Ti2RuZn [P4/mmm] was studied in DFT (r2SCAN), where its mean atomic volume equals 14.8 Å^3/atom.